DFT results

crystal  symmetry  system  method  remark  ⁹¹Zr Fermi contact term A_iso [MHz]
monoclinic O2Zr  No. 14  vacancy on the oxygen sublattice complexed with a fluorine dopant on an oxygen site, charge 0, spin 1/2, on the O site with 4 Zr at a mean 2.21 Å and the O site with 3 Zr at a mean 2.09 Å, about C1 symmetry, nucleus: Zr with 6 O at 2.06 to 2.26 Å, 3.34 Å from the atom with the most spin  r2SCAN on HSE06 geometries  hardly checked against measurements for such a metal; much of the isotropic part may be the PAW potential's error; the isotropic part is numerically unsure by about 3 MHz; the orbital term is left out, and may be large; the isotropic part lacks core polarization; in a test radical the isotropic part was over 25% off the all-electron value  -14.5